Calculated properties

When a neutral B atom on Si's site in 2 × 1 H-covered (001) surface of cubic 3C-SiC (1.52 nm² cell) is calculated with r²SCAN+rVV10 (remark: this method missed its lab check; a carrier lies partly on the slab's underside; may include the trapping of the dopant's carrier), the E(top layer) − E(layer 9) is -1.24 eV, the layer-9-to-layer-3 segregation energy, inter-row position, negative values favour segregation is 0.33 eV and the segregation energy, layer 9 → top layer, referenced to ½ H2 for the H released from that site, negative if favourable is -1.33 eV.

When substitutional carbon on the oxygen site neighboring substitutional magnesium on the zirconium site in m-ZrO2 (charge 0, at a 3-fold site of O, C1 symmetry) is calculated with DFT (r2SCAN), the bond length r(C–O) in the defect centre is 1.319 Å and the total magnetic moment (spin contribution) is 2 μB.

When S substituting for C at the Si core of the Lomer edge dislocation in cubic SiC (F-43m) (Burgers vector 1/2⟨110⟩, line along ⟨110⟩, glide plane (001), core structure: 5/7 ring, one defect per 12.3 Å of line) is calculated with dielectric-dependent r²SCAN hybrid on r²SCAN geometries (remark: the same calculation in r2SCAN missed its lab check in Si; may be much too strong, as the cell's other dislocations add to the shear; the crystal between the cell's cores is strongly sheared), the segregation energy to the dislocation for charge state +2, sign chosen so that positive means attraction is 2.94 eV.

When free-standing wz-GaN(0001) (bulk space group P6_3mc, thickness of 6 cation layers) (2×2 cell, with 2 × (F⁻ added on the positive face and H⁺ added on the negative face) per 35 Å² cell) is calculated with r²SCAN+rVV10 (remark: not checked against measurements; unsure, as the film's gap is nearly or fully closed in r2SCAN+rVV10; includes the effect of the field from its faces' net charge), the surface excess energy per unit area relative to the parent crystal and gaseous HF at 0 K, averaged over both sides is 1.122 J m⁻², the 0 K formation energy E_form relative to wurtzite bulk (P63mc) and HF(g) is 205.0 meV per cation and the E(products) − E(reactants) per pair of charges put on the faces when the bare slab takes up HF is -5.228 eV.

When cleavage of Ta(CH3)3Cl2* into Ta(CH2)(CH3)2Cl2* + H* on an Al3Ta(110) slab terminated by Al and pre-covered by 5.0 C2H5 per nm² (1.4 nm² cell) is calculated with harmonic transition-state theory on optB88-vdW//rev-vdW-DF2 (remark: the same calculation in rev-vdW-DF2 missed its lab check on clean surfaces' barriers; the layer rearranges into a higher form than its reference, and a lower one may exist; a lower path may have been missed; may be too fast, as any rise to the separated fragments isn't counted), the base-10 logarithm of the forward reaction rate constant in s⁻¹ at 200 °C is -9.4, the base-10 logarithm of the forward reaction rate constant in s⁻¹ at 300 °C is -5.8, the base-10 logarithm of the forward reaction rate constant in s⁻¹ at 400 °C is -3.2 and the log10 of the reactive sticking probability at 300 °C, assuming no blocking by the layer is -18.0.

When the etch step CF4(g) → CF3 (on 3 Ti) + F (on 3 Ti) (CF4 breaking its C-F bond) on Ti-terminated TiN(111) surface, free of adsorbates (0.93 nm² cell) is calculated with transition-state theory on rev-vdW-DF2//r²SCAN+rVV10 (remark: not checked against measurements; its electronic state is in doubt; r2SCAN+rVV10's magnetism here may be an artefact), the log10 of the rate coefficient in s⁻¹ for crossing the activation barrier from the adsorbed state, 25 °C is 4.6.

We ran ωB97M-V/SMD//B3LYP-D4 with 12 explicit outer waters on the aqueous half-reaction [VO2F(OH)]⁻ + H2O + e⁻ ⇌ [VOF(OH)3]²⁻ (remark: the method's mean absolute error on like measurements is 0.19 V) and found that its E°_red (vs. SHE) is 0.26 V.

When amorphous gallium zinc oxide (1:1 Ga:Zn) with one O replaced by N (charge -1, as a nitride ion, with N bonded to Ga at 1.83 Å, Ga at 1.83 Å, Zn at 1.88 Å) is calculated with DFT (r2SCAN) (remark: a learned potential made the glass), the highest local vibrational mode frequency of the defect (harmonic, frozen host) is 776 cm-1 and the Bader partial charge on that nitrogen is -1.63 e.